{"formula": "α-cristobalite SiO2(101) with 4.9 single silanols per nm²", "case": "band of the O-H stretch of weakly hydrogen-bonded OH bonded to Si (one mode per cell) at the reacting site after the step O-H* + SiH2I2 → O-SiH2I* + HI, 1.6 nm² cell", "xc": "PBEsol", "remark": "such values missed their lab check in r2SCAN+rVV10; the product may have lower forms", "vibrational frequency in the harmonic approximation [cm⁻¹]": 3508}